{"compound": "O vacancy plus H close to the interface between orthorhombic-phase Hf0.5Zr0.5O2(100) and amorphous SiO2", "system": "5.9 Å from interface 1, on the orthorhombic Hf0.5Zr0.5O2 side", "method": "r2SCAN meta-GGA", "remark": "one site in one model; the passivant doesn't stay bonded at the defect; a nearby site is lower; a lower state of another sort isn't counted; its depth differs with its charge; not checked against measurements", "binding energy (positive if bound) relative to a free H atom (Fermi level at the VBM of orthorhombic Hf0.5Zr0.5O2) [eV]": 4.13}
{"compound": "an O vacancy with added H near the interface of Al2O3 on Ga-terminated GaAs(001)", "system": "0.1 Å into the amorphous Al2O3 from interface 1, the upper cation-terminated (001) face of GaAs against Al2O3", "method": "r2SCAN meta-GGA", "remark": "one site in one model; includes a wider rearrangement of the stack; a lower structure may be missing; its depth differs with its charge; not checked against measurements", "binding energy (positive if bound) relative to a free H atom (Fermi level at the VBM of GaAs) [eV]": 2.49, "binding energy (positive if bound) relative to a free H atom (Fermi level at mid-gap of GaAs) [eV]": 2.06}
{"compound": "tungsten substituting for gallium together with added hydrogen near the amorphous Al2O3/amorphous InGa3Zn2O8 interface", "system": "0.6 Å into the a-InGa3Zn2O8 from interface 1", "method": "HSE06 hybrid DFT", "remark": "one site in one model; includes a wider rearrangement of the stack; an unsure charge correction; the passivant doesn't stay bonded at the defect; its depth differs with its charge; not checked against measurements", "binding energy (positive if bound) relative to a free H atom (charge +3 before and after) [eV]": 0.17, "binding energy (positive if bound) relative to a free H atom (Fermi level at the VBM of amorphous InGa3Zn2O8) [eV]": 5.55, "binding energy (positive if bound) relative to a free H atom (Fermi level at mid-gap of amorphous InGa3Zn2O8) [eV]": 4.12, "binding energy (positive if bound) relative to a free H atom (Fermi level at the CBM of amorphous InGa3Zn2O8) [eV]": 2.69}
{"compound": "As on Si's site with added H near the interface of SiO2 on Si0.75Ge0.25(001) strained to Si", "system": "depth in Si0.75Ge0.25 = 3.5 Å, relative to interface 1", "method": "HSE06 hybrid DFT", "remark": "one site in one model; the passivant doesn't stay bonded at the defect; its depth differs with its charge; not checked against measurements", "binding energy (positive if bound) relative to a free H atom (Fermi level at the VBM of Si0.75Ge0.25) [eV]": 0.78, "binding energy (positive if bound) relative to a free H atom (Fermi level at mid-gap of Si0.75Ge0.25) [eV]": 1.24, "binding energy (positive if bound) relative to a free H atom (Fermi level at the CBM of Si0.75Ge0.25) [eV]": 1.70}
{"compound": "carbon substituting for oxygen together with added hydrogen near the amorphous HfO2/amorphous InGaZn4O7 interface", "system": "3.7 Å into the a-InGaZn4O7 from interface 1", "method": "HSE06 hybrid DFT", "remark": "one site in one model; includes a wider rearrangement of the stack; an unsure charge correction; the passivant doesn't stay bonded at the defect; not checked against measurements", "binding energy (positive if bound) relative to a free H atom (Fermi level at mid-gap of amorphous InGaZn4O7) [eV]": 4.63, "binding energy (positive if bound) relative to a free H atom (Fermi level at the CBM of amorphous InGaZn4O7) [eV]": 3.40}
{"compound": "C on O's site with added H near the interface of amorphous SiO2 on amorphous InGaZnO4 (model 2)", "system": "3.4 Å into the amorphous InGaZnO4 from interface 2", "method": "HISS", "remark": "one site in one model; not checked against measurements", "binding energy (positive if bound) relative to a free H atom (charge -1 before and after) [eV]": 4.14, "binding energy (positive if bound) relative to a free H atom (Fermi level at the CBM of amorphous InGaZnO4) [eV]": 3.88}
{"compound": "O vacancy with added H near the interface of monoclinic HfO2(001) on amorphous SiO2", "system": "distance to interface 1 = 1.5 Å, in m-HfO2", "method": "HISS", "remark": "one site in one model; the defect moves or rebonds away from this site; its rebonding leaves an atom further out short of a bond; not checked against measurements", "binding energy (positive if bound) relative to a free H atom (charge 0 before and after) [eV]": 2.19}
{"compound": "Si-site N complexed with H in the vicinity of the Si(001)–Si4O5N2 interface", "system": "2.1 Å deep in Si, measured from interface 1", "method": "r2SCAN meta-GGA", "remark": "one site in one model; includes a wider rearrangement of the stack; the passivant doesn't stay bonded at the defect; not checked against measurements", "binding energy (positive if bound) relative to a free H atom (charge +1 before and after) [eV]": 1.83, "binding energy (positive if bound) relative to a free H atom (charge 0 before and after) [eV]": 3.52, "binding energy (positive if bound) relative to a free H atom (Fermi level at the VBM of Si) [eV]": 2.82, "binding energy (positive if bound) relative to a free H atom (Fermi level at mid-gap of Si) [eV]": 3.20, "binding energy (positive if bound) relative to a free H atom (Fermi level at the CBM of Si) [eV]": 3.52}